DFT results

## SnAs2 in Pbam, no. 55, temperature: 900, bands: hse06, carriers: electrons, doping: 19
perturbation theory (r2SCAN) results
AMSET input high-frequency relative permittivity: 14.4

## CuAl3Se in P-3m1, no. 164
DFT-r2SCAN results
bulk elastic modulus: 40 GPa

## LiGaO2 in P212121, no. 19
DFT-r2SCAN results
bulk elastic modulus: 94 GPa

## Ni3Si in Pm-3m, no. 221
DFT-r2SCAN results
bulk elastic modulus: 241 GPa

## CuGaSnTe4 in I-4
DFT-HSE06 results
calculated direct band gap: 1.26 eV
mass density: 5.70 g/cm³
ΔE vs. competing phases: 7 meV per atom

## ordered Mg0.5Cd0.5Te0.5Se0.5 in R3m, no. 160
Boltzmann equation in r2SCAN+rVV10 results
r2SCAN Boltzmann-transport lattice thermal conductivity anisotropy (highest/lowest direction) at 300 K: 1.25
minimum over directions of the lattice thermal conductivity κl at 300 K from r2SCAN Boltzmann transport: 5.61 W/mK
mode-averaged phonon linewidth normalized by frequency at 300 K in r2SCAN with van der Waals corrections: 1.5 %
mean κ_lat at T = 300 K obtained by solving the phonon Boltzmann equation with r2SCAN force constants: 6.55 W/mK

## NbSbO5 in P-1, no. 2
DFT-HSE06 results
volume per atom: 11.9 Å^3/atom

## ordered Mg0.5Cd0.5Sb2 in F222, no. 22, temperature: 600, bands: hse06, carriers: electrons, doping: 19
strained cells' stresses (r2SCAN+rVV10) results
longitudinal modulus CL as entered in AMSET: 55 GPa

## Li2Rh2H3(110) slab in Cmmm, no. 65
DFT-r2SCAN results
WF: 4.40 eV

## Ca2AgO3 in P-1
DFT-r2SCAN results
total magnetic moment per atom: 0.00 μB per atom

## Sc2HfTi6 in P6/mmm, no. 191
linear response in LDA results
maximum Stoner factor: 0.85

## NiGeO3 in P21/c, temperature: 300
DFT-HSE06 results
four-phonon scattering fraction for heat-carrying phonons at 300 K (BTE, HSE06): 4.8 %
phonon mean free path at 50% cumulative lattice thermal conductivity at 300 K (BTE, HSE06): 54.6 nm

## LiMg2Ag(310) slab in Fm-3m, no. 225
DFT-r2SCAN results
surface energy: 0.94 J/m2

## Cs2Cd3Te4 in Ibam, no. 72, temperature: 300
Boltzmann equation in the hybrid HSE06 results
average lattice thermal conductivity at 300 K from the Boltzmann transport equation (HSE06): 0.34 W/mK
lattice contribution to the thermal conductivity at 300 K, minimized over direction (Boltzmann equation, HSE06 hybrid functional): 0.23 W/mK
lattice thermal conductivity anisotropy ratio κ_max/κ_min at 300 K (BTE, HSE06): 1.77
average phonon linewidth-to-frequency ratio at 300 K from the Boltzmann transport equation with HSE06: 4.80 %
off-diagonal share of the lattice thermal conductivity at 300 K in an HSE06 BTE calculation: 27.52 %

## HgTiMoO6 in Pbcn
r2SCANh results
calculated direct band gap: 2.99 eV
calculated E_gap with SO coupling: 2.88 eV
mass density: 6.77 g/cm³
ΔE vs. competing phases: 52 meV per atom

## PbBi2Te2Se2 in R-3m
HSE06+D3 results
formation energy per atom: -0.41 eV atom⁻¹

## AgHgZnInSeS3 in P1, no. 1
HSEsol results
calculated direct band gap: 1.23 eV
mass density: 5.84 g/cm³
ΔE vs. competing phases: 29 meV per atom

## GdBiCr2O6 in Pmc21, no. 26
DFT-r2SCAN results
shear modulus: 94 GPa
E: 243 GPa

## MgTiF6 in R-3, no. 148
DFT-HSE06 results
calculated direct band gap: 7.05 eV

## Rb7NbBi2Sb2 in P21, no. 4
r2SCANh results
calculated band gap Eg: 1.47 eV

## LiInTi2O6 in Pmc21
DFT-r2SCAN results
formation energy per atom: -2.79 eV atom⁻¹

## Nb3Mo4(10-17) slab in R-3m, no. 166
DFT-r2SCAN results
WF: 4.51 eV

## ZrCuBi(001) slab in P4/nmm, no. 129
r2SCAN+rVV10 results
WF: 3.97 eV

## Zn4Sb2Te3 in P21212, no. 18
r2SCAN+rVV10 with the gap of HSE06, with independent particles results
maximum refractive index over all polarization directions at a wavelength of 1550 nm: 3.12